With rev-vdW-DF2, we obtain for HfCp(NMe2)3 adsorbed on bare TiN(111), ending in Ti (molecular adsorption, coverage 0.68 nm⁻²) (remark: the program warned about an electronic state; partly dissociated, with a bond stretched by over 18%; may include a change of the slab's magnetic state; at best metastable, as a reacted form is lower in r2SCAN+rVV10) a minimum Hf-Ti distance between adsorbate Hf and surface Ti of 2.89 Å.